Computed values

ordered AuGa1.5Al0.5 (P-4m2, no. 115) | r2SCAN | average Au Bader charge -1.74 e | average Ga Bader charge 0.54 e | average Al Bader charge 1.87 e
K3Na2TlBr6 (C2/m) | r2SCAN+rVV10 | average K Bader charge 0.83 e | average Na Bader charge 0.88 e | average Tl Bader charge 0.64 e | average Br Bader charge -0.82 e
CaCuHoS3 (Cmcm, no. 63) | r2SCAN | average Ca Bader charge 1.55 e | average Ho Bader charge 1.93 e | average Cu Bader charge 0.38 e | average S Bader charge -1.29 e
Hf2MnN4Sr (Cmcm, no. 63) | r2SCAN | average Sr Bader charge 1.46 e | average Mn Bader charge 1.14 e | average Hf Bader charge 2.33 e | average N Bader charge -1.81 e
B4DyRe (Pbam, no. 55) | r2SCAN | average Dy Bader charge 1.68 e | average Re Bader charge 0.35 e | average B Bader charge -0.51 e
Al4CuRu3 (Pmmm, no. 47) | r2SCAN | average Ru Bader charge -2.40 e | average Cu Bader charge -0.83 e | average Al Bader charge 2.00 e
Rb3Tm2Cu4Br13 (Pn-3) | r2SCAN+rVV10 | average Rb Bader charge 0.87 e | average Tm Bader charge 2.01 e | average Cu Bader charge 0.55 e | average Br Bader charge -0.68 e
AuSnV6 (Amm2, no. 38) | r2SCAN | average V Bader charge 0.49 e | average Au Bader charge -1.75 e | average Sn Bader charge -1.16 e
Bi4Cs6O9 (P-1, no. 2) | r2SCAN | average Cs Bader charge 0.83 e | average Bi Bader charge 1.61 e | average O Bader charge -1.27 e
Au3FrS2 (P-3m1, no. 164) | r2SCAN+rVV10 | average Fr Bader charge 0.84 e | average Au Bader charge 0.03 e | average S Bader charge -0.47 e
AcNiZn (P-6m2) | r2SCAN | average Ac Bader charge 1.49 e | average Ni Bader charge -0.94 e | average Zn Bader charge -0.55 e
Ba6Sr3Mg (P21/m) | r2SCAN | average Ba Bader charge 0.37 e | average Sr Bader charge -0.18 e | average Mg Bader charge -1.67 e
C19H18OS (P-1, no. 2) | r2SCAN+rVV10 | average C Bader charge 0.01 e | average H Bader charge 0.05 e | average O Bader charge -1.15 e | average S Bader charge 0.12 e
eta-CFe3W3 | r2SCAN | average W Bader charge 0.67 e | average Fe Bader charge -0.07 e | average C Bader charge -1.79 e
Ga12Ho4Pd (Im-3m, no. 229) | r2SCAN | average Ho Bader charge 1.45 e | average Pd Bader charge -0.86 e | average Ga Bader charge -0.41 e
BCu3O5 (P2_1/c, no. 14) | r2SCAN | average Cu Bader charge 1.26 e | average B Bader charge 2.41 e | average O Bader charge -1.24 e